{"compound": "zinc blende silicon carbide", "system": "Au-for-C substitution, charge state +1, free-carrier scattering neglected", "method": "HSE06 (partly with r²SCAN force constants) + T-matrix and Boltzmann transport", "remark": "the same calculation in r2SCAN missed its lab check on dopants that give free carriers; the defect's scattering is probably a little low; rough, as its electronic state depends on the k-points; the force constants are rough", "300 K lattice thermal conductivity at a defect density of 1E17 cm-3 [W/m·K]": 537, "lattice thermal conductivity κL (300 K, 1e18 defects/cm³) [W/m·K]": 510, "κL at room temperature with 1 × 10¹⁹ defects/cm³ [W/m·K]": 377, "lattice thermal conductivity (LTC) with 1 × 10^20 defects/cm^3 at room temperature [W/m·K]": 144}
{"compound": "ZnInGaO₄ (indium gallium zinc oxide)", "space_group": "R3m", "system": "Ce-for-Zn substitution, ordered host, 1×10²⁰ defects per cm³ in charge state +2, excluding free-carrier scattering", "method": "PBEsol (partly with r²SCAN force constants) + T-matrix and Boltzmann transport", "remark": "the same calculation in r2SCAN missed its lab check on dopants that give free carriers; the defect's scattering is probably a little low; the real, disordered material conducts heat much less well", "κ_lat perpendicular to c at room temperature [W/m·K]": 15.2, "lattice thermal conductivity along the c axis at room temperature [W/m·K]": 10.3}